Simulation summary

## orthorhombic MoNb5 (Cmmm)
MACE-MPA-0 (machine-learned potential) results
wavenumber of the lowest-lying optical phonon at the Brillouin zone centre (negative if imaginary): 119.2 1/cm